freestanding (001)-oriented monoclinic HfO₂ (P21/c) thin film with a thickness of 6 cation layers, 2×1 cell, bare, doped with 1 La for Hf and 1 interstitial H per 53 Å² cell, dopants in the second cation layer by r2SCAN on r2SCAN+rVV10 geometries (remark: the same calculation in r2SCAN+rVV10 missed its lab check; includes a lasting rearrangement of the host; includes a move of the H to the surface) → E_seg vs. slab center (negative favors segregation) -0.712 eV per La
wurtzite-type AlN with magnesium substituted on 16.7% and hafnium on 16.7% of the cation sites, (0001) monodomain film, in-plane biaxial strain -1%, a single quasi-random Al₃₂Mg₈Hf₈N₄₈ configuration by DFT-r2SCAN (remark: not checked against measurements) → piezoelectric tensor component e33 1.97 C/m2, piezoelectric tensor component e31 -0.68 C/m2, piezoelectric tensor component e15 -0.34 C/m2, substrate-clamped piezoelectric coefficient (e31,f) -1.60 C/m2
cubic cadmium telluride (space group F4̄3m), shear displacement of 1/2[11̄0] across the (111) slip plane, shuffle plane, 3% tension along the slip-plane normal, work done against that constant stress included by HSE06 on r2SCAN geometries (remark: not checked against measurements) → unstable stacking fault energy γ_usf with relaxation only normal to the slip plane 521 mJ/m²
gaseous AlCl(OEt), name: chloro(ethoxo)aluminium by binary-encounter-Bethe (BEB) theory on Hartree-Fock orbitals with an ωB97M-V threshold (remark: not checked against measurements) → peak electron-impact TICS 12.6 Å², electron energy at which the ionization cross section peaks 73 eV
silicon, vacancy–antimony complex (V_Si–Sb_Si), q = 0, S = 1/2, approximate Cs symmetry by DD-PBE0 on HSE06 geometries (remark: the ground state is unsure) → N↑ − N↓ summed over all Sb atoms 0.02 electrons, N↑ − N↓ summed over all Si atoms 0.98 electrons
tetragonal Pd₅ZnSe (space group P4/mmm), crystal structure from r2SCAN by LAK → average Fermi velocity 5.14 ×10⁵ m/s
amorphous InGaZnO4 (cooled at 3 K/ps), In atom (neighbours O at 2.08, 2.10, 2.14, 2.22, 2.37 and 2.48 Å; nearest metal Zn at 3.13 Å; 4.07 Å from the defect) at an O vacancy (charge +1; the missing O was bonded to 2 In, 1 Ga and 1 Zn; nearest metals Ga at 1.6 Å, Zn at 2.0 Å, In at 2.1 Å, In at 2.5 Å and Zn at 3.3 Å) by LAK on r2SCAN geometries (remark: not checked against measurements; a learned potential made the glass; the isotropic part lacks core polarization; this form is never the stable one in HSE06) → A_iso(¹¹⁵In) -45.9 MHz, principal value of A(¹¹⁵In) with the smallest magnitude -45.3 MHz, second-strongest principal hyperfine coupling to the indium-115 nucleus -45.6 MHz, ¹¹⁵In A-tensor principal value (largest by absolute value) -46.7 MHz
gas-phase reaction Mg(OiPr)2 → Mg(OH)(OiPr) + propene by transition-state theory on ωB97M(2)//PBE0-D3(BJ) (remark: not checked against measurements) → log10 k∞ (s⁻¹) at 200 °C -15.8, log10 k∞ (s⁻¹) at 300 °C -10.7, log10 k∞ (s⁻¹) at 400 °C -7.1